DFT results

formula & symmetry & case & theory & remark & result \\
\hline
chalcopyrite MgSnP$_2$ & - & (001) surface, outermost layer a half-occupied layer of P, subsurface MgSn, from the bulk band edges & DFT-r2SCAN & - & electron affinity 3.9 eV \\
gallium nitride (GaN) & - & Al$_{i}$ diffusion, wurtzite, 3+ charge state & DFT-r2SCAN & this method missed its lab check & migration barrier (within the (0 0 1) plane) 1.22 eV \\
hexagonal InGaO3 & P63/mmc & (10-11) surface, ending in half a plane of In over 2 O, from the bulk band edges & DFT-HSE06 & - & electron affinity 3.6 eV \\
parascandolaite (KMgF$_3$) & - & S-for-F substitution & DD-RSH-CAM & further charges may be stable & transition level above valence band (+3/+2) 4.32 eV; transition level below conduction band (+3/+2) 9.71 eV; transition level above valence band (+2/+1) 4.77 eV; transition level below conduction band (+2/+1) 9.27 eV; transition level above valence band (+1/0) 5.86 eV; transition level below conduction band (+1/0) 8.17 eV \\